First-principles data

Compound  Space group  Functional  Remark  Enthalpy of formation [eV per atom]
NbMnSe5  #11  PBEsol  not the ground state; doubtful: it includes the strain energy of another functional's geometry  -0.58